[PBEsol] Sr2HgO2Br2 (space group C2/m), point defect V_Hg^{0}, 28-atom supercell (remark: doubtful): theoretical widest gap near the Fermi level = 2.860 eV
[SevenNet-l3i5 (machine-learned potential)] Zn4Si3GeAs8 (space group C2): transverse speed of sound in a polycrystal = 2.118 km/s, elastic Debye temperature = 249.7 K
[HISS] Pd4Si (space group P4/nbm), (101)-oriented surface, 9.1 Å thick: density of states within about 0.2 eV of the Fermi level = 0.268 states/eV per atom
[MS-PBEl] Na2RaSnSe4 (space group I-42m): mean electron mass = 0.30 m_e
[PBEsol] AuCu2Sn3 (space group P6_3/mmc): density of states within about 0.4 eV of the Fermi level = 0.322 states/eV per atom
[HSE06] HgZnSSe (space group Pm), point defect Ga_Zn (site 1 of 3), 1 of 6 replaced: theoretical widest gap near the Fermi level = 0.636 eV, theoretical gap between filled and empty levels = 0.000 eV
[HSE06] Ag3PS4 (space group Pmn2_1), point defect C_P, 1 of 4 replaced (remark: doubtful: it includes the strain energy of another functional's geometry): substitution energy = 3.87 eV
[HISS] Au4GaSnSb2 (space group I4/mmm): theoretical band gap = 0.00 eV
[PBEsol] Fe2Co3PdPt (space group Cm): net moment = 1.59 μB/atom
[HSE06] HgCoC4N4S4 (space group I-4), point defect B_C, x_B = 12.5% (remark: doubtful): theoretical widest gap near the Fermi level = 1.563 eV
[r²SCAN] kagome KV3Sb5, point defect Vac_V^{0}, supercell size: 27 atoms, reference: pure elements: defect formation energy = 1.33 eV
[r²SCAN+D3(BJ)] monoclinic ZnMoO4, point defect Ir_Zn, 1 of 4 replaced: substitution energy = 3.40 eV
[HSEsol] W2IrRh, (110) film, about 8 Å thick, with Cu for the outermost Rh: theoretical band gap = 0.00 eV
[HSE03] Pd3AsSe (space group C2/m), (001) surface, 19.2 Å film: work function = 4.92 eV
[PBEsol+DMFT] A15 Mo3Ge, point defect W_Mo, x_W = 8.33%: largest lasting moment of a d shell in the paramagnet = 0.078 μB, largest instantaneous moment of a d shell = 1.750 μB
[HSE06+D3] Sb2Te3 (space group P-3m1): theoretical band gap = 0.60 eV; vs measured: Sb2Te3 (phase not stated): band gap 0.3 eV (approximate value, p-type)
[LDA] ZrTiSnS6 (space group P3m1), point defect H_i^{0}, 36-atom supercell (remark: doubtful: the moment doesn't fit the electron count, so bands are partly filled on this k-mesh): net spin moment of the cell = 0.516 μB, largest spin moment on one atom = 0.075 μB
[r²SCAN+D3(BJ)] KNaPdS2 (space group Cmc2_1), point defect V_Na^{0}, 50-atom supercell: net spin moment of the cell = 0.979 μB, largest spin moment on one atom = 0.074 μB
[PBEsol] Cs2NaLi3As2 (space group Pm), point defect V_Li^{0} (next to 3 As, 1 Li and 2 Na), supercell size: 32 atoms, reference: pure elements: defect formation energy = 1.08 eV
[r²SCAN-L] TaPd2 (space group Immm): density of states within about 0.4 eV of the Fermi level = 0.587 states/eV per atom
[HSE06] GeO2, film with its surfaces parallel to the (001) planes, thickness ~10 Å, Te replacing the outermost O atoms: electron affinity = 3.65 eV
[PET-OMat-S (machine-learned potential)] Pd2Sn4Sb (space group R-3m), Cu substituting for Pd, 1 in 8: substitution energy = 1.06 eV
[PBEsol] LaCu2, film with its surfaces parallel to the (110) planes, thickness ~13 Å, Au replacing the outermost Cu atoms: density of states within about 0.2 eV of the Fermi level = 0.686 states/eV per atom
[PBEsol] FrLi2As (space group Pmmn), (010)-oriented surface, 7.0 Å thick: electron affinity = 2.13 eV